Computed values

According to LDA on r2SCAN+rVV10 geometries, a polar o-phase (Pca21) HfO₂ (100) film with 6 layers of metal ions and vacuum on both sides (polar axis c, 1×2 cell, bare, doped with 1 Nb for Hf and 1 N for O per 51 Å² cell, dopants in the outermost cation layer) (remark: the same calculation in r2SCAN+rVV10 missed its lab check; the doped film is only metastable; the doped film is only metastable with the dopants in the middle) has a Nb segregation energy relative to the central layer of the film, negative for favorable segregation of -0.826 eV per Nb.